{"compound": "MoTe2", "system": "nanosheet", "method": "DFT (PBE)", "remark": "without LO-TO splitting", "highest phonon wavenumber at q = 0 (without LO–TO splitting) [cm-1]": 278}
{"compound": "rock-salt HfN", "space_group": "Fm-3m, #225", "system": "(001) biaxial strain, ε = -0.8%", "method": "PET-OMat-S (machine-learned potential)", "lowest zone-center optical phonon frequency (negative if imaginary) [cm-1]": 465.4}
{"compound": "rock-salt NbC", "lab value": "C44 150 GPa (rock salt, single crystal)", "method": "DFT-LDA", "elastic tensor component C44 [GPa]": 182.0}
{"compound": "GeSiN2O", "space_group": "Cc, #9", "system": "(100) biaxial strain, ε = +1%", "method": "DFT (PBE)", "maximum distance from O to its first-shell neighbors [Å]": 1.780, "strain along the (100) plane normal [%]": -0.412}
{"compound": "AlGa3B2N6", "space_group": "Cm, #8", "system": "at a pressure of 12 GPa", "method": "DFT (PBEsol)", "unit-cell edge length a [Å]": 10.92, "b [Å]": 2.921, "c-axis length [Å]": 6.921, "calculated density [g/cm³]": 5.335, "mean distance to the closest neighbouring atom [Å]": 1.681, "shortest N–X distance (X in the first shell) [Å]": 1.529}
{"compound": "Pb2ZrSnO6", "space_group": "P4mm", "method": "DFT-LDA", "E_f [eV/atom]": -2.3}
{"compound": "GeSiO4", "space_group": "P321", "system": "-1% uniaxial strain along [0001]", "method": "DFT (PBEsol)", "unit-cell edge length a [Å]": 5.124, "c-axis length [Å]": 8.887, "calculated density [g/cm³]": 2.707, "mean distance to the closest neighbouring atom [Å]": 1.675, "shortest Si–X distance (X in the first shell) [Å]": 1.614, "maximum distance from Si to its first-shell neighbors [Å]": 1.629}
{"compound": "GaScIn2O6", "space_group": "R3, #146", "system": "-0.8% [11-20] uniaxial strain", "method": "DFT (PBE)", "strain energy per atom [meV atom⁻¹]": 0.521, "longitudinal stress in uniaxial tension (+) or compression (−) [GPa]": -1.585}
{"compound": "Co3NiSi8", "space_group": "C2/m", "method": "r2SCAN meta-GGA", "D(E) averaged from about 0.4 eV below to about 0.4 eV above EF [states/eV per atom]": 0.249}
{"compound": "TiZrBa2O6", "space_group": "P4/mmm, #123", "method": "r2SCAN meta-GGA", "cell volume per atom [Å3/atom]": 14}
{"compound": "AgCu3O2", "space_group": "Cmce", "system": "+2% uniaxial strain along [100], other dimensions held", "method": "PBEsol0", "calculated lowest direct bandgap [eV]": 2.591}
{"compound": "AlB3Sb4", "space_group": "P-43m, #215", "method": "r2SCAN meta-GGA", "remark": "doubtful: the gap is so narrow that the bands may be crossed or inverted", "calculated electronic band gap [eV]": 0.1}